First-principles data

[r²SCAN+rVV10] C4H12Cu3N20 in P-1: mean Bader charge (Cu) = 1.12 e, mean Bader charge (C) = 0.30 e, mean Bader charge (N) = -0.30 e, mean Bader charge (H) = 0.12 e
[r²SCAN+U] CrIrO4 in P2/c: mean Bader basin volume (Cr) = 7.4 Å³, mean Bader basin volume (Ir) = 11.4 Å³, mean Bader basin volume (O) = 10.4 Å³
[r2SCAN] Pd5Au7 in C2/m: interband ε2 (3 eV) = 10, interband ε2 (5 eV) = 5.0
[r2SCAN] Sr3PtZn in P21/m: bulk modulus = 24 GPa
[r2SCAN] VCo6Al5 in Cmmm: field gradient Vzz (V) = -0.28 ×10²¹ V/m², field gradient's asymmetry (V) = 0.84, quadrupole coupling size (V) = 0.355 MHz, highest NQR line (V) = 0.070 MHz
[r2SCAN] Ca3AgSn2 in Pnma: nearest neighbours (Ag–Sn) = 2.83 Å, nearest neighbours (Ca–Ag) = 3.16 Å, nearest neighbours (Ca–Sn) = 3.25 Å
[r2SCAN] YAcCu2Ge2 in P-3m1: resistivity times mean free path along worst axis = 62.2 ×10⁻¹⁶ Ω m²
[r²SCAN+U] Ba2FeScO6 in Fm-3m: electron effective mass = 4.10 electron masses
[r2SCAN] Sc6GeAs2S3 in C2/m: mean Bader basin volume (Sc) = 11.0 Å³, mean Bader basin volume (Ge) = 29.1 Å³, mean Bader basin volume (As) = 28.9 Å³, mean Bader basin volume (S) = 26.1 Å³
[r2SCAN] TbRhIn in P-62m: resistivity times mean free path along worst axis = 25.5 ×10⁻¹⁶ Ω m²
[r2SCAN] Sc3AgAl3Si2 in P-62m: reflectance (450 nm) = 54 %, reflectance (550 nm) = 53 %, reflectance (633 nm) = 54 %, reflectance (650 nm) = 55 %
[r2SCAN] NaNbB4 in P6/mmm: mean interband ε2 from 800 to 2500 nm = 15
[r2SCAN] BaPtCuAl5 in Imm2: shear modulus = 56.3 GPa, Young's modulus = 136 GPa, Poisson ratio = 0.21, density = 5.71 g/cm³, hydrostatic bulk modulus = 77.4 GPa, universal anisotropy index = 0.15
[r2SCAN] La2Pt3Zn4Ga in P-4m2: reflectance (450 nm) = 45 %, reflectance (550 nm) = 52 %, reflectance (633 nm) = 61 %, reflectance (650 nm) = 61 %
[r²SCAN+rVV10] C36H30Br2MnO2P2 in P1: field gradient Vzz (Mn) = 1.80 ×10²¹ V/m², field gradient's asymmetry (Mn) = 0.28, quadrupole coupling size (Mn) = 14.4 MHz, highest NQR line (Mn) = 4.24 MHz
[r2SCAN] MnPd4Au in C2/m: mean Bader charge (Mn) = 1.00 e, mean Bader charge (Pd) = -0.17 e, mean Bader charge (Au) = -0.30 e